First-principles data

Q: What does r2SCAN ΔSCF on r2SCAN+rVV10 geometries give for an F atom (in CH2F; bonded to C) of reacted CH2F2 (split into CH2F (on Si) and F (on Si)) on bare NiSi(010), in the setting Pnma, whose b is the shortest axis (coverage 0.89 per nm²) (remark: its lab check passed, but had no case like this; the thin slab distorts; the surface is metastable, as it has a lower form; other products may be lower)?
A: The core-level F 1s binding energy (from the Fermi level, calibrated to one measured line) is 685.41 eV.